the asymmetric 61.9° grain boundary (1 -5 5)/(-7 -1 1) (Σ17) in bcc Ta was studied in DFT-r2SCAN (remark: may depend on the cell's size), where its radius of the largest interstitial hole, to the nearest nucleus equals 2.20 Å.